Relaxed structures from a DFT study of the reaction SiH3Cl* → SiH2Cl* + H* on Ni/Si-terminated NiSi(111) precovered with 1.9 Me-amd per nm²

They can include metastable forms and reference structures, such as a clean host or a free molecule. Learned potentials proposed many of the starting structures, and made any amorphous part.

A slab (C12H27N6Ni56Si64), relaxed in rev-vdW-DF2 with the first 68 atoms held:
165
Lattice="12.7812 0 0 -2.3901 12.0786 0 0 0 25" pbc="T T F"
Si 12.391 1.375 6
Si 5.402 4.395 6
Si 11.195 7.415 6
Si 4.207 10.434 6
Ni 7.761 0.351 6.214
Ni 0.773 3.371 6.214
Ni 6.566 6.391 6.214
Ni -0.422 9.41 6.214
Si 2.795 2.331 6.349
Si 8.588 5.351 6.349
Si 1.6 8.37 6.349
Si 7.393 11.39 6.349
Si 8.068 2.721 6.425
Si 1.08 5.741 6.425
Si 6.873 8.76 6.425
Si -0.115 11.78 6.425
Ni 10.09 1.681 6.56
Ni 3.102 4.701 6.56
Ni 8.895 7.721 6.56
Ni 1.907 10.74 6.56
Si 5.46 0.657 6.774
Si 11.253 3.677 6.774
Si 4.265 6.697 6.774
Si 10.058 9.716 6.774
Ni 4.741 2.824 7.511
Ni 10.534 5.844 7.511
Ni 3.546 8.863 7.511
Ni 9.339 11.883 7.511
Ni 1.213 1.257 7.78
Ni 7.007 4.277 7.78
Ni 0.018 7.296 7.78
Ni 5.811 10.316 7.78
Si 7.483 0.404 8.517
Si 0.494 3.424 8.517
Si 6.288 6.443 8.517
Si -0.701 9.463 8.517
Ni 8.646 2.4 8.731
Ni 1.658 5.42 8.731
Ni 7.451 8.439 8.731
Ni 0.463 11.459 8.731
Si 10.668 1.36 8.866
Si 3.16 1.75 8.942
Si 3.68 4.379 8.866
Si 8.953 4.77 8.942
Si 9.473 7.399 8.866
Si 1.965 7.789 8.942
Si 2.485 10.419 8.866
Si 7.758 10.809 8.942
Ni 5.182 0.71 9.077
Ni 10.975 3.73 9.077
Ni 3.987 6.749 9.077
Ni 9.78 9.769 9.077
Si 6.345 2.706 9.291
Si -0.643 5.725 9.291
Si 5.15 8.745 9.291
Si -1.838 11.765 9.291
Ni -0.167 1.853 10.028
Ni 5.627 4.873 10.028
Ni -1.362 7.892 10.028
Ni 4.432 10.912 10.028
Ni 9.087 0.286 10.296
Ni 2.099 3.305 10.296
Ni 7.892 6.325 10.296
Ni 0.903 9.345 10.296
Si 8.368 2.453 11.033
Si 1.38 5.472 11.033
Si 7.173 8.492 11.033
Si 0.185 11.512 11.033
Ni 3.734 1.417 11.226
Ni 9.55 4.464 11.239
Ni 2.506 7.496 11.284
Ni 8.319 10.5 11.271
Si 5.772 0.385 11.406
Si 11.569 3.396 11.401
Si 4.507 6.402 11.405
Si 10.337 9.431 11.418
Si 2.835 9.866 11.437
Si 11.047 0.765 11.457
Si 4.014 3.8 11.511
Si 9.841 6.83 11.456
Ni 4.817 8.763 11.505
Ni 6.064 2.741 11.606
Ni -0.933 5.762 11.592
Ni -2.106 11.787 11.566
Si 7.269 4.705 11.693
Si 1.439 1.738 11.773
Si 0.218 7.776 11.781
Si 6.024 10.767 11.872
Ni 0.717 3.933 12.546
Ni 7.708 0.878 12.614
Ni 6.421 6.915 12.598
Ni -0.558 9.996 12.693
Ni 9.987 2.339 12.809
Ni 8.679 8.309 12.836
Ni 1.747 11.403 12.83
Ni 2.997 5.393 12.952
Si 3.396 1.383 13.616
Si 9.156 4.327 13.614
Si 8.123 10.455 13.639
Ni 11.631 0.434 13.698
Ni 4.495 3.457 13.734
Ni 10.212 6.411 13.701
Si 2.148 7.414 13.676
Si 5.409 8.621 13.713
Ni 3.305 9.484 13.652
Ni 6.846 4.442 13.818
Si 10.61 8.752 13.918
Ni 1.08 1.689 13.957
Si 6.343 2.244 14.028
Si 11.922 2.843 14.006
Si -0.589 5.344 13.961
Ni -0.197 7.622 13.964
Si 3.704 11.847 13.953
Si 5.008 5.751 14.062
Si -1.48 11.516 14.112
Si 9.412 0.693 14.231
Si 7.949 6.476 14.204
Si 1.072 9.639 14.224
Ni 5.792 10.832 14.186
Si 2.291 3.578 14.286
H 9.727 3.017 15.863
N 5.149 6.216 15.885
N 9.212 1.002 16.021
H 3.069 6.015 15.961
N 7.457 6.778 15.968
N 0.86 10.064 16.01
N -1.24 11.149 15.969
H 9.548 11.761 16.087
H 9.361 7.621 16.151
H 2.659 9.028 16.201
N 5.906 10.975 16.18
H 5.005 9.108 16.372
C 9.593 2.264 16.65
C 6.277 6.485 16.565
C -0.174 10.678 16.622
C 3.918 5.999 16.658
C 8.576 7.227 16.811
C 1.97 9.588 16.847
C 10.401 11.626 16.769
C 6.394 12.039 16.78
C 5.54 9.832 17
H 0.215 0.526 17.235
H 10.547 2.189 17.202
H 3.916 5.018 17.162
H 8.801 2.627 17.324
H 2.537 10.431 17.276
H 9.022 6.4 17.389
H 3.767 6.795 17.403
H 6.436 9.327 17.408
H 8.267 8.032 17.496
H 10.119 10.889 17.538
H 1.621 8.922 17.652
H 4.889 10.111 17.848
C 6.218 6.416 18.071
C -0.119 10.811 18.124
C 8.906 0.025 18.282
H 5.646 5.531 18.38
H 7.214 6.347 18.514
H 5.713 7.295 18.504
H 0.904 11.002 18.464
H -0.75 11.63 18.478
H 9.536 0.856 18.611
H -0.46 9.88 18.609
H 6.949 11.169 18.667
H 7.915 0.14 18.75
